According to optB88-vdW, Te<sub>S</sub> in Cu<sub>2</sub>MgSiSSe<sub>3</sub> (space group Cm) (on 1 of 4 sublattice sites) (remark: doubtful: it includes the strain energy of another functional's geometry) has a substitution energy of 1.65 eV.